Computed values

1. Al–ligand bond scission in Al(CH<sub>3</sub>CH(CH<sub>2</sub>)CH<sub>3</sub>)3* giving Al(CH<sub>3</sub>CH(CH<sub>2</sub>)CH<sub>3</sub>)2* + CH<sub>3</sub>CH(CH<sub>2</sub>)CH<sub>3</sub>* on the Al/Ru termination of RuAl(110): rev-vdW-DF2 (remark: this method missed its lab check) activation barrier relative to the adsorbed reactant 0.17 eV, transition-state energy relative to the gas-phase reactant -2.50 eV